Calculated properties

Q: What does BEEF-vdW on rev-vdW-DF2 geometries give for an ordered monolayer of the thiol C18H38S (R-SH → RS* + ½ H2, R = octadecyl) on bare Cu(111) (4.55 molecules per nm², 1 per cell) (remark: not checked against measurements; without the metal adatoms that real thiolates bind)?
A: The average reaction energy per adsorbate (uncoated surface and gas as reference, negative = favourable) is -1.84 eV.